[ωB97X-D3(BJ)] gaseous In(OAc)3⁻, doublet, anion of: tris(acetato)indium: Hirshfeld charge q(In) = 0.52 e, Hirshfeld charge on each acetato ligand = -0.51 e, spin population (Hirshfeld) of the indium atom = 0.70, Hirshfeld spin population on each acetato ligand = 0.10
[r2SCAN+rVV10] zinc blende AlN with Sc on 41.7% of the cation sites, stress-free, one quasi-random Al28Sc20N48 cell (remark: not checked against measurements): energy relative to the wurtzite phase = 42.3 meV per formula unit
[r2SCAN-D4//ωB97X-D3(BJ)] gas-phase ion-pair formation e⁻ + GeMe3I → GeMe3⁺ + I⁻ + e⁻ (remark: not checked against measurements): thermochemical reaction threshold ΔE(0 K) = 6.50 eV
[rev-vdW-DF2] the reaction Ru(CH2CHCHCH)* → Ru* + CH2CHCHCH* on Ru(10-15) (remark: this method missed its lab check): activation energy (E_a) relative to the adsorbed reactant state = 0.47 eV
[HSE06-D3(BJ)//r2SCAN+rVV10] a-SiO2 with an OH site density of 4.1 sites/nm², reaction O-H* + Ru(dmbd)(CO)3 → O-Ru(CO)3(dmbd·H)* (Ru(dmbd)(CO)3 = tricarbonyl(2,3-dimethylbutadiene)ruthenium) at a full inhibitor layer of trimethoxy(propyl)silane (bound by Si(nPr)(OMe)3 + H* → SiC5H13O2* + CH4O; 2.8 per nm²), less one molecule per cell,, 1.45 nm² cell (remark: not checked against measurements; one patch of a glass that a learned potential made; the slab has a lower form): energy change of reaction from isolated reactants to adsorbed products = 0.34 eV
[optB88-vdW//rev-vdW-DF2] monoclinic VP4 (#15) (remark: not checked against measurements): free energy of formation from the elements (solid V + black phosphorus) at 200 °C, harmonic approximation = -0.336 eV per atom, free energy of formation from the elements (solid V + black phosphorus) at 300 °C, harmonic approximation = -0.330 eV per atom, free energy of formation from the elements (solid V + black phosphorus) at 400 °C, harmonic approximation = -0.323 eV per atom
[r2SCAN+rVV10] adatom of Au on free-standing monolayer MoS2 (2H) under 2% biaxial compression: stable charge state at midgap Fermi level = 0.00 e
[r2SCAN+rVV10] one Ag atom on free-standing pristine monolayer 1H-MoS2, at 6% biaxial tension (remark: this method missed its lab check): maximum binding energy over all sites, relative to the free atom (positive = bound) = 1.43 eV, relative energy of the permeation transition state (reference: isolated atom) = 1.02 eV, lowest-energy-site energy with respect to bulk silver = 1.73 eV, energy of the penetration transition state referenced to bulk Ag = 4.19 eV
[r2SCAN + defect scattering theory] hexagonal Al5W (#182), Cl_i (remark: not checked against measurements; only the initial slope, as a whole at.% may add far less): Tr(Δρ_0)/(3c) (c → 0) = 20.1 μΩ cm per at.%, Δρ_0,a/c in the dilute limit = 18.2 μΩ cm per at.%, Δρ_0,c per at.% in the dilute limit = 23.9 μΩ cm per at.%
[ωB97M-V/C-PCM//B3LYP-D4] Si-O cleavage by HF(aq) in Si(SiH3)3-OH (cluster model of Si), 3 further explicit waters, etchant at 1 mol/L, associative path (remark: this method missed its lab check; in ωB97M-V/SMD it lies below a neighboring minimum, so is no barrier from that side): G_rel of the second TS (Si–O bond rupture with 2 H transfers, 25 °C, isolated reactants = 0) = 72.5 kJ/mol
[r2SCAN on r2SCAN+rVV10 geometries] Zr2Al2O7 glass, reaction Zr-O + HF → Zr-F + H-O of one molecule with one Zr-O bond, at one 2.28 Å bond picked as typical, with the attacked Zr bonded to 8 O, and the leaving O to 2 Al and 2 Zr at angles of 99°, 102° and 135° to the bond (remark: the same calculation in r2SCAN+rVV10 missed its lab check on reaction energies; a learned potential made the glass; other bonds change too; the search is unsure in glasses with a metal; the molecule falls apart with no barrier; the attacked bond doesn't fully break): reaction energy relative to the gas-phase molecule and the pristine glass (negative = exothermic) = 0.60 eV
[optB88-vdW//r2SCAN+rVV10] a-Si3N4 surface bearing 4.3 NH2 groups and 4.3 NH groups per nm², tricarbonyl(trimethylenemethane)ruthenium adsorbed on a full inhibitor layer of trichloro(propyl)silane (bound by Si(nPr)Cl3 + H* → SiC3H7Cl2* + HCl; 2.6 per nm²), 1.16 nm² cell (remark: not checked against measurements; one patch of a glass that a learned potential made; the slab has a lower form): adsorption energy for molecular (undissociated) adsorption, negative if favourable = -0.83 eV
[scalar-relativistic MP2] an isolated pair of neutral Si and Sb atoms, lowest electronic state found, head-on collision, by centre-of-mass energy (remark: not checked against measurements; the basis may hold a barely bound electron too tightly): minimum interatomic separation R_min in a collision at 3000 eV = 0.3735 Å
[r2SCAN-D4//ωB97X-D3(BJ)] gas-phase dissociative ionization e⁻ + Ni(CO)2(py) → Ni(CO)2 + pyridine⁺ + 2 e⁻, py: pyridine (remark: not checked against measurements): thermochemical reaction threshold ΔE(0 K) = 10.13 eV
[HSE06 on r2SCAN geometries] Ga2O3 in the amorphous phase, Ga atom (bonded to 4 O; 3.66 Å from the defect) at interstitial H (charge -1; as a hydroxyl; nearest metals Ga at 2.4 Å, Ga at 2.7 Å, Ga at 3.6 Å, Ga at 3.7 Å and Ga at 3.7 Å) (remark: such values missed their lab check; a learned potential made the glass; metals trap two of the electrons, and in HSE06 such forms are almost never as stable as charge +1): ⁷¹Ga QCC (C_Q) = -24.0 MHz
[r2SCAN+rVV10] polar orthorhombic (Pca21) HfO2 with Ca on 6.25% of the cation sites and compensating vacancies on 3.12% of the O sites, (001) film at +2% biaxial strain, one quasi-random Hf30Ca2O62 cell (remark: not checked against measurements): average low-frequency dielectric constant at constant strain = 22.9, out-of-plane static dielectric constant at fixed strain = 24.0, average high-frequency dielectric constant ε_∞ = 4.59, long-axis (a) static dielectric constant, strain-clamped = 20.1, ε_22^S (static) = 24.7, static dielectric tensor component ε_33 at fixed strain, with 3 along the polar axis c = 24.0